Simulation summary

Calculations on an ultrathin sheet of SnCl5 with DFT-LDA yield a work function of 7.07 eV. With GGA-PBE, we obtain for an ultrathin sheet of ReSeS (remark: doubtful) a work function of 4.16 eV. Calculations on an ultrathin sheet of MnBiGaTe4 (with the lattice vectors of MnBiInTe4) with RPBE (remark: doubtful) yield a work function of 4.83 eV. Calculations on an ultrathin sheet of GeIn2Te4 (with the lattice vectors of GeBi2Te4) with GGA-PBEsol yield a work function of 5.27 eV.